First-principles data

- KLiMgO2 in C2/m: DFT (r2SCAN) calculated smallest direct gap 4.310 eV